Calculated properties

crystal	case	method	remark	nuclear quadrupole coupling constant C_Q of ⁷¹Ga [MHz]
low-density amorphous structure of InGaZnO4 at 5.24 grams per cubic centimetre	Ga atom (bonded to 4 O at 1.83 to 1.85 Å), defect-free, quenched sample 3	r²SCAN with semicore states	such values missed their lab check; a learned potential made the glass	-12.1
am-Ga2O3	Ga atom (bonded to 4 O; 3.32 Å from the defect) at interstitial H (charge -1; as H on metal; nearest metals Ga at 1.5 Å, Ga at 3.0 Å, Ga at 3.1 Å, Ga at 3.1 Å and Ga at 3.2 Å)	LAK on r²SCAN geometries	such values missed their lab check; a learned potential made the glass; usually not the lowest form at this charge	-14.0